DFT results

Within DFT-r2SCAN, Mg2AuGaSe4 (I-42m) (at 6 GPa) (remark: without LO-TO splitting) is found to have a top zone-centre optical mode of 333 cm^-1. Within DFT-HSE06, Cu2 Pd1 Ti1 (Pmmn) is found to have a mean density of states in a window of roughly ±0.2 eV centred on E_F of 0.449 states/eV per atom. Al5 As1 P4 (I-4m2) (at 2 GPa) was studied in revTPSS, where its V/N equals 20.6 Å3/atom. Hg1 P2 (Pna21) (-0.75% uniaxial strain along [001]) was studied in r2SCAN+D4+SOC, where its V/N equals 22.4 Å3/atom. Within PBEsol+U, Cd3 Mg1 Te4 (P-4m2) is found to have a V/N of 34.0 Å3/atom. Within HSE06+D3(BJ), S7 Se3 Sn3 Zr2 (P3m1) is found to have a computed VBM–CBM gap of 1.11 eV. Al4 As1 P2 Sb1 (I-4) was studied in DFT-PBEsol (remark: doubtful), where its CBM effective mass equals 0.25 m₀. Within DFT-PBEsol, InGeSb (P213) is found to have a V/N of 26.3 Å3/atom. Within PET-OMAD-S (machine-learned potential), Ca1 Li2 P2 Sr1 (P-3m1) is found to have a Hill-averaged shear modulus G_H of 36.73 GPa, an aggregate Young's modulus Y (VRH) of 87.45 GPa, an elastic tensor component C11 of 106.4 GPa, an elastic tensor component C12 of 22.61 GPa, an elastic tensor component C13 of 27.68 GPa and an elastic tensor component C33 of 64.38 GPa. Within HSE12s+SOC, C1 N1 Nb2 Ta2 (P3m1) (+2% biaxial strain in the (11-20) plane) is found to have a V/N of 13.9 Å3/atom. F6 K2 Na1 Zn1 (Fm-3m) was studied in SevenNet-0 (machine-learned potential) (remark: without LO-TO splitting), where its top zone-centre optical mode equals 402 cm^-1. Ba1 Mg1 Se4 Zr1 (P4/nbm) (+2.4% biaxial strain in the (001) plane) was studied in DFT-HSE06, where its lowest q = 0 optical phonon frequency ν_opt (minus sign if imaginary) equals 36.99 cm^-1. Within DFT-PBEsol, Se3 Sn1 Te2 Zn4 (Cm) is found to have a directionally averaged hole effective mass (harmonic mean) of 0.651 m₀, a Hill-averaged shear modulus G_H of 15.40 GPa, an aggregate Young's modulus Y (VRH) of 41.36 GPa, a Voigt-Reuss-Hill Poisson ratio ν_VRH of 0.343 and an isotropic aggregate V_P of 3.412 km/s. Within DD-r2SCANH, Li1 S1 Se1 Y1 (R3m) is found to have a computed smallest direct gap of 4.086 eV. Within DFT-r2SCAN, TaCr2 (Fd-3m) (-1% uniaxial strain along [111]) (remark: without LO-TO splitting) is found to have a top zone-centre optical mode of 419 cm^-1. B1 Ga2 In1 P4 (R3m) was studied in GFN1-xTB (tight binding), where its V/N equals 20.7 Å3/atom. Within DFT-r2SCAN, Hf1 Ru2 Zr1 (Fm-3m) is found to have a ρ(300 K) of 7.0 micro-ohm cm. Within DFT-r2SCAN, Cd4 Se1 Te4 Zn1 (I-4m2) is found to have a V/N of 32.5 Å3/atom. Within DFT (LDA), In1 Pt2 Te3 (P-3m1) is found to have a mean density of states in a window of roughly ±0.2 eV centred on E_F of 0.419 states/eV per atom. Within DFT-HSE06, Al1 Lu1 O7 Si2 (C2) is found to have a computed VBM–CBM gap of 6.72 eV. Al3 Cu1 Ni1 Pt1 (P3m1) (+1.2% uniaxial strain along [1-100]) was studied in DFT-r2SCAN, where its electron-phonon mass enhancement parameter λ equals 0.318 and its electron mean free path (EMFP) at 300 K equals 16.30 nm. Within Stillinger-Weber (force field), Cd2 Hg1 S6 Zn3 (P3m1) is found to have a V/N of 22.2 Å3/atom. Within DFT-r2SCAN, Al1 B2 N3 (Imm2) (at 8 GPa) is found to have a V/N of 7.1 Å3/atom. Within EAM (force field), Ti2Au (I4/mmm) (remark: doubtful: it relaxed to a cell whose proportions differ from the given one's by over 8%) is found to have a V/N of 18.0 Å3/atom.